Computed values

- NiSi (Pnma, #62), free-standing (010) slab, 1.17 nm thick,, slab of 7 atomic layers, ordered F adlayer (3.5 atoms/nm²) on the top surface: RPBE on rescaled r2SCAN geometries N(EF) per atom of the conductor 0.339 states/(eV atom)
- transition state for gas-phase ligand exchange between WOF4 and SiH2Cl2 to give WOClF3 and SiH2ClF, S = 0 pathway: ωB97X-D3(BJ) unsigned imaginary frequency νi 162 1/cm, sum of Hirshfeld charges on the atoms of the first reactant -0.05 e